| formula | system | theory | remark | result |
|---|---|---|---|---|
| 4H-SiC (P63mc) with Zn on 6.25% of the Si sites (3.0×10²¹ cm⁻³) | periodic array of neutral dopants, site beside 4 C (hexagonal), at the undoped r2SCAN lattice, site symmetry 3m, no spin-orbit coupling | r2SCAN | not checked against measurements; another form is close in energy, and other methods may prefer it; its carriers are neither clearly free nor bound | minority-spin energy shift of the lowest split CBM component (doped minus undoped) 0.056 eV; spectral weight of the lowest minority-spin CBM-derived level 23 %; energy shift on doping of the second-lowest component of the split conduction band minimum in the minority-spin channel 0.178 eV; 2nd-lowest Ec sublevel spectral weight (minority spin) 33 %; minority-spin ΔECB of the third-lowest split conduction band edge level on doping 0.507 eV; spectral weight of the third-lowest level into which the conduction band edge splits, minority spin 28 % |
| Pb-doped 4H-SiC (P6₃mc, 1.3×10²¹ cm⁻³, 2.78% of C sites substituted) | neutral impurity under periodic boundary conditions, hexagonal-layer site surrounded by 4 Si, site-symmetry group 3m, cell held at the undoped r2SCAN lattice, without spin-orbit coupling | TASK on r²SCAN geometries | not checked against measurements; another form is close in energy, and other methods may prefer it | doping-induced shift of the lowest level of the split conduction band edge -0.116 eV; Bloch spectral weight of the lowest-lying level of the split CB edge 78 %; doping-induced shift of the second-lowest level of the split conduction band edge 0.139 eV; unfolding weight of the second CBM sublevel in order of increasing energy 10 % |
| β-Ga₂O₃ (C2/m) with substitutional As_Ga at a concentration of 3.2×10²¹ cm⁻³ (8.33% of Ga sites) | periodic neutral impurity centers of C1h symmetry, 6 O in the first coordination shell, pristine r2SCAN lattice vectors, non-SOC calculation | LAK on r²SCAN geometries | not checked against measurements; the conduction band edge is ill-defined | doping-induced shift of the lowest level of the split conduction band edge -2.011 eV; Bloch spectral weight of the lowest-lying level of the split CB edge 35 %; doping-induced shift of the second-lowest level of the split conduction band edge 0.659 eV; unfolding weight of the second CBM sublevel in order of increasing energy 62 % |
| Ga-doped ZnTe (F-43m, 6.25% of Zn sites substituted, 1.1×10²¹ cm⁻³) | neutral dopants in a periodic supercell, lattice constants fixed at the undoped r2SCAN+rVV10 values, without SOC | r2SCAN | not checked against measurements; its carriers are neither clearly free nor bound; the conduction band edge is ill-defined | shift ΔE of the lowest CBM-derived majority-spin level upon doping -0.589 eV; spectral weight of the lowest sublevel of the split conduction band edge (majority spin) 44 %; shift ΔE of the second-lowest CBM-derived majority-spin level upon doping 0.197 eV; spectral weight of the second-lowest level into which the conduction band edge splits, majority spin 53 % |
| F-43m InSb containing 2.3×10²⁰ cm⁻³ of C_In defects (1.56% of In sites) | neutral dopants in a periodic supercell, lattice constants fixed at the undoped r2SCAN+rVV10 values, without SOC | r2SCAN | not checked against measurements; the conduction band edge is ill-defined | doping-induced shift of the lowest level of the split conduction band edge -0.449 eV; Bloch spectral weight of the lowest-lying level of the split CB edge 45 %; doping-induced shift of the second-lowest level of the split conduction band edge 0.277 eV; unfolding weight of the second CBM sublevel in order of increasing energy 50 % |
| 2H-WSe₂ (P63/mmc) with 6.25% of the Se atoms replaced by F (2.0×10²¹ cm⁻³) | bulk van der Waals crystal, ordered neutral dopants, lattice fixed at undoped-host r2SCAN+rVV10 values, m (Cs) site, without spin-orbit coupling | r²SCAN on r²SCAN+rVV10 geometries | not checked against measurements; another form is close in energy, and other methods may prefer it | shift ΔE of the lowest CBM-derived majority-spin level upon doping -0.972 eV; spectral weight of the lowest sublevel of the split conduction band edge (majority spin) 7 %; shift ΔE of the second-lowest CBM-derived majority-spin level upon doping -0.048 eV; spectral weight of the second-lowest level into which the conduction band edge splits, majority spin 48 %; doping-induced shift of the third-lowest level into which the conduction band edge splits, majority spin 0.159 eV; third-lowest split CB-edge level spectral weight, majority spin 18 % |
| GaAlAs₂ in the P-4m2 structure with 3.12% substitution of Ga by Mg (3.4×10²⁰ cm⁻³) | atomically ordered alloy, neutral dopants on a regular lattice, r2SCAN cell of the dopant-free crystal, SOC off | r2SCAN | not checked against measurements | doping-induced shift of the lowest level of the split conduction band edge 0.029 eV; Bloch spectral weight of the lowest-lying level of the split CB edge 81 %; doping-induced shift of the second-lowest level of the split conduction band edge 0.155 eV; unfolding weight of the second CBM sublevel in order of increasing energy 14 % |
| Se-doped 4H-SiC (P6₃mc, 3.0×10²¹ cm⁻³, 6.25% of Si sites substituted) | neutral dopants periodically arranged on quasi-cubic sites (4 C neighbors, Cs symmetry), undoped lattice constants from r2SCAN, SOC omitted | TASK on r²SCAN geometries | not checked against measurements; another form is close in energy, and other methods may prefer it; the conduction band edge is ill-defined | doping-induced shift of the lowest level of the split conduction band edge -0.343 eV; Bloch spectral weight of the lowest-lying level of the split CB edge 42 %; doping-induced shift of the second-lowest level of the split conduction band edge 0.011 eV; unfolding weight of the second CBM sublevel in order of increasing energy 26 %; shift ΔE of the third-lowest CBM-derived level upon doping 0.218 eV; spectral weight of the third-lowest component of the split conduction band edge 13 % |